First-principles data

HSE06 (relaxed in HSE06) gives H interstitial in amorphous In-W-O (In:W = 14:1) (mean over sites) (remark: a learned potential made the glass; probably too shallow; leaves out levels buried in the valence band, so may be too shallow) an ε_occ(H) − E_CBM, q = -1 of -1.95 eV.
HSE06 (relaxed in HSE06) gives H interstitial in amorphous In-W-O (In:W = 5:1) (mean over sites) (remark: a learned potential made the glass; probably too shallow; leaves out levels buried in the valence band, so may be too shallow) an ε_occ(H) − E_CBM, q = -1 of -2.53 eV.